BeAl2Si34C36 in Cm, spin polarization neglected | DFT-r2SCAN | cohesive energy: 6.32 eV/atom
Mg10In2O13 in P-1, spin polarization neglected | DFT-r2SCAN | cohesive energy: 5.04 eV/atom
Ca15Ge8SiO32 in P1 | DFT-r2SCAN | cohesive energy: 5.59 eV/atom
Sr2ZrTiN4 in P4/nmm | DFT-r2SCAN | cohesive energy: 5.71 eV/atom